Calculated properties

hybrid DFT (HSE06) gives K2NaAg3C6 [C2/m] a formation energy of 0.4 eV per atom.